Simulation summary

ZnSe (ε_biax = +2% in the (111) plane, all other strains zero) was studied in PET-OMat-S (machine-learned potential), where its strain energy equals 7.778 meV per atom and its mean biaxial stress (tension positive) equals 2.514 GPa.

Within DFT (PBEsol), rock-salt PbSe (Fm-3m) (+2.25% biaxial strain in the (001) plane) is found to have a strain energy of 11.98 meV per atom and a mean biaxial stress (tension positive) of 2.856 GPa.

Within MACE-MPA-0 (machine-learned potential), Lu (#194) (+2% equibiaxial strain in (0001)) is found to have a strain energy of 5.848 meV per atom and a mean biaxial stress (tension positive) of 1.530 GPa.

perovskite CsCdF3 (ε_biax = +2% in the (001) plane, all other strains zero) was studied in DFT (LDA), where its strain energy equals 7.676 meV per atom and its mean biaxial stress (tension positive) equals 3.446 GPa.

Within MACE-MPA-0 (machine-learned potential), B1 SrSe (under uniaxial strain of -1.6% in the [110] direction) is found to have a strain energy of 1.660 meV per atom and an axial stress under uniaxial loading (tensile positive) of -1.066 GPa.

Within PET-MAD-S 1.6 (machine-learned potential), Mg3ZnO4 (#123) (-1.6% equibiaxial strain in (001)) is found to have a strain energy of 5.283 meV per atom and a mean biaxial stress (tension positive) of -5.849 GPa.

Within PET-OMAD-S (machine-learned potential), antifluorite Na2O (under uniaxial strain of -2% in the [001] direction) is found to have a strain energy of 1.734 meV per atom and an axial stress under uniaxial loading (tensile positive) of -1.953 GPa.

Within PET-OMAD-S (machine-learned potential), zinc-blende CdSe (-1% equibiaxial strain in (001)) is found to have a strain energy of 0.733 meV per atom and a mean biaxial stress (tension positive) of -0.418 GPa.

zinc-blende BP (F-43m) (-1.5% uniaxial strain along [110]) was studied in DFT (PBEsol), where its strain energy equals 3.259 meV per atom and its axial stress under uniaxial loading (tensile positive) equals -5.979 GPa.

rock-salt YS (+0.8% equibiaxial strain in (001)) was studied in PET-OMAD-S (machine-learned potential), where its strain energy equals 2.028 meV per atom and its mean biaxial stress (tension positive) equals 1.959 GPa.

Within Tersoff (force field), β-BeO (shear strain of +2.25% between the [100] and [001] directions) is found to have a strain energy of 2.080 meV per atom and a shear stress of 3.730 GPa.

SiGe (P-6m2) (-3.6% biaxial strain in the (10-10) plane) was studied in SevenNet-l3i5 (machine-learned potential), where its strain energy equals 24.99 meV per atom and its mean biaxial stress (tension positive) equals -5.179 GPa.

Within MACE-MPA-0 (machine-learned potential), MgO (shear strain of +3% between the [110] and [001] directions) is found to have a strain energy of 3.682 meV per atom and a shear stress of 4.081 GPa.

B2NAs (#115) (+1% equibiaxial strain in (100)) was studied in revTPSS, where its strain energy equals 2.820 meV per atom and its mean biaxial stress (tension positive) equals 4.902 GPa.

zinc-blende InP (F-43m) (-0.75% biaxial strain in the (001) plane) was studied in GFN1-xTB (tight binding), where its strain energy equals 0.728 meV per atom and its mean biaxial stress (tension positive) equals -0.586 GPa.

CdTe (under uniaxial strain of -3% in the [111] direction) was studied in Stillinger-Weber (force field), where its strain energy equals 4.287 meV per atom and its axial stress under uniaxial loading (tensile positive) equals -1.312 GPa.